First-principles data

Task: estimate the DD-PBE0 result for interstitial H in a-InGaZnO4 at a reduced density of 4.75 g/cm³ (Fermi level at the conduction band minimum, against ½H2) (remark: a learned potential made the glass; not checked against measurements).
Answer: SD over samples of the formation energy at the ground-state site, q = +1 0.17 eV and sample-to-sample standard deviation of the defect formation energy at the lowest-energy site (q = -1, only hydride configurations counted at q = -1) 0.15 eV

Q: What does DFT-HSE06 give for interstitial H in non-crystalline In-Zn oxide of metal ratio In:Zn = 5:1 (Fermi level at the conduction band minimum, against ½H2) (remark: a learned potential made the glass; not checked against measurements)?
A: The SD over samples of the formation energy at the ground-state site, q = +1 is 0.06 eV and the sample-to-sample standard deviation of the defect formation energy at the lowest-energy site (q = -1, only hydride configurations counted at q = -1) is 0.13 eV.

Task: estimate the DFT-r2SCAN result for H_i in a-In-Ga-Zn-O (In:Ga:Zn = 4:1:1) (Fermi level at the conduction band minimum, against ½H2) (remark: a learned potential made the glass; not checked against measurements).
Answer: SD over samples of the formation energy at the ground-state site, q = +1 0.18 eV and sample-to-sample standard deviation of the defect formation energy at the lowest-energy site (q = -1, only hydride configurations counted at q = -1) 0.19 eV